DFT results

We ran perturbation theory (r2SCAN) on Lu3CuGeSe7 (P63) and found that its electronic relative permittivity εel provided to AMSET is 8.7.

When TlInS₂-III (P6₃/mmc) is calculated with perturbation theory (r2SCAN), the electronic relative permittivity εel provided to AMSET is 8.9.

We ran perturbation theory (r2SCAN) on tetragonal potassium gold iodide K₅AuI₄ (I4/mmm) and found that its electronic relative permittivity εel provided to AMSET is 3.0.

When tetragonal thallium magnesium tin telluride Tl₂MgSnTe₄ (I4̄2m) is calculated with perturbation theory (r2SCAN), the electronic relative permittivity εel provided to AMSET is 10.5.

When IrSbTe (P213) (temperature: 600, bands: hse06, carriers: holes, doping: 19) is calculated with perturbation theory (r2SCAN), the electronic relative permittivity εel provided to AMSET is 17.8.

When tetragonal Ag₂ZnSiTe₄ (I4̄) is calculated with perturbation theory (r2SCAN), the electronic relative permittivity εel provided to AMSET is 9.2.

When Ba3ZnO4 (R-3c) is calculated with perturbation theory (r2SCAN), the electronic relative permittivity εel provided to AMSET is 4.0.

We ran perturbation theory (r2SCAN) on B2CS (I-42d) and found that its electronic relative permittivity εel provided to AMSET is 7.4.

We ran perturbation theory (r2SCAN) on rhombohedral barium mercury oxide BaHgO₂ (R3̄m) (temperature: 300, bands: hse06, carriers: electrons, doping: 19) and found that its electronic relative permittivity εel provided to AMSET is 3.5.

We ran perturbation theory (r2SCAN) on CdZn4Te5 (P3m1) and found that its electronic relative permittivity εel provided to AMSET is 7.6.

When orthorhombic SrAg₂GeS₄ (I222) is calculated with perturbation theory (r2SCAN), the electronic relative permittivity εel provided to AMSET is 6.1.

When SrNb8O14 (Pbam) is calculated with perturbation theory (r2SCAN), the electronic relative permittivity εel provided to AMSET is 11.0.